Q: What does r²SCAN+rVV10 give for a Cu(111)/baddeleyite-type ZrO<sub>2</sub>(−111) stack?
A: The spacing is 1.72 Å.

Q: What does r²SCAN+rVV10 give for a CuPd(110)/Nb<sub>2</sub>O<sub>5</sub>(110) stack?
A: The spacing is 2.00 Å.